hexagonal vanadium silicide VSi₂ (space group P6₂22, No. 180), C trapped at a vacancy of V, carbon with 4 Si and 1 V in its coordination shell / RPBE on rescaled r2SCAN geometries (remark: not checked against measurements) / binding energy of interstitial C to the vacancy (positive if they attract, without zero-point energy): 0.82 eV / binding energy of interstitial C to the vacancy (positive if they attract, with zero-point energy from r2SCAN): 0.82 eV
hexagonal tantalum silicide TaSi₂ (space group P6₂22, No. 180), C trapped at a vacancy of Ta, nearest neighbors of C: 4 Si / PBEsol on rescaled r2SCAN geometries (remark: not checked against measurements) / binding energy of interstitial C to the vacancy (positive if they attract, without zero-point energy): 1.02 eV / binding energy of interstitial C to the vacancy (positive if they attract, with zero-point energy from r2SCAN): 1.05 eV
hexagonal tantalum nitride Ta₅N₆ (space group P6₃/mcm, No. 193), C trapped at a vacancy of N, carbon with 5 Ta and 1 N in its coordination shell / r2SCAN meta-GGA (remark: not checked against measurements; the real crystal is probably full of vacancies, unlike this ideal one) / binding energy of interstitial C to the vacancy (positive if they attract, without zero-point energy): 5.30 eV / binding energy of interstitial C to the vacancy (positive if they attract, with zero-point energy): 5.31 eV
TaB2 (space group P6/mmm), C trapped at a vacancy of Ta, C next to 3 B, host B displaced off the lattice sites / r2SCAN meta-GGA (remark: not checked against measurements; the real crystal is probably full of vacancies, unlike this ideal one) / binding energy of interstitial C to the vacancy (positive if they attract, without zero-point energy): 0.96 eV / binding energy of interstitial C to the vacancy (positive if they attract, with zero-point energy): 0.97 eV